First-principles data

When Lu5In3 in P63/mcm (r2SCAN structure) is calculated with PBEsol + Boltzmann transport with a constant mean free path (remark: the same calculation in r2SCAN missed its lab check; a lower, magnetic state may exist; a component's sign depends on the scattering that is assumed), the ordinary R_H at 295 K (H ∥ a, low-field limit, negative if electron-like) is 4.18 ×10⁻¹⁰ m³/C, the low-field ordinary R_H (295 K, H ∥ c) is 1.01 ×10⁻¹⁰ m³/C and the orientationally averaged weak-field ordinary Hall coefficient at 295 K is 3.12 ×10⁻¹⁰ m³/C.